compound & system & functional & remark & result \\
\hline
pristine am-Al$_{2}$O$_{3}$ surface & surface Al atom (bonded to 4 O; 2.4 Å below the adsorbate-free surface's top heavy atom) beside intact adsorbed BCl3, coverage 0.90 per nm² & HSE06 ΔSCF on r2SCAN+rVV10 geometries & its lab check passed, but had no case like this; one small patch, and a learned potential made the glass; at best metastable, as a reacted form is lower; a bond of the surface opens & Al 2p3/2 binding energy shift relative to the substrate peak 0.22 eV \\
AlN(10$\bar{1}$0) with 1 ML of NH$_{2}$ on Al and 1 ML of H on N (1 ML = one per top-layer atom of that element) & Al atom (bonded to 2 C and Cl, and to N of the surface) of intact adsorbed AlMe2Cl, coverage 1.08 per nm² & r2SCAN ΔSCF on r2SCAN+rVV10 geometries & not checked against measurements & Al 2p3/2 core-level shift (CLS) referenced to Al coordinated by 2 C and Cl in the free AlMe2Cl molecule -3.10 eV; initial-state part of the Al 2p3/2 binding-energy shift relative to Al bonded to 2 C and Cl in gas-phase AlMe2Cl -1.80 eV; ΔE$_{FS}$ for Al 2p3/2 relative to Al bonded to 2 C and Cl in gaseous AlMe2Cl -1.30 eV \\
clean m-HfO$_{2}$($\bar{1}$11) & Al atom (bonded to 3 Cl, and to O of the surface) of intact adsorbed AlCl3, coverage 0.76 per nm² & PBEsol ΔSCF on r2SCAN+rVV10 geometries & not checked against measurements & shift in Al 2p3/2 core ionisation energy relative to aluminum attached to 3 Cl in AlCl$_{3}$ gas -2.70 eV \\